Simulation summary

OH-terminated amorphous HfO2 (6.7 OH nm⁻²), HfCl4 adsorbed on a full inhibitor layer of 2,2,6,6-tetramethyl-3,5-heptanedione (enol) (bound by Hthd + OH* → C11H19O2* + H2O; 1.7 per nm²), less one molecule per cell,, 1.19 nm² of surface per supercell | r2SCAN+rVV10 (remark: one patch of a glass that a learned potential made) | shortest Cl–Hf distance between the molecule and the surface (Cl in the molecule, Hf in the surface): 2.70 Å | shortest Hf–O distance between the molecule and the surface (Hf in the molecule, O in the surface): 2.08 Å | z-position of the precursor Hf relative to the top heavy atom of the undisturbed layer: -4.9 Å | net molecular charge in the adsorbed state (Bader partitioning): -0.20 e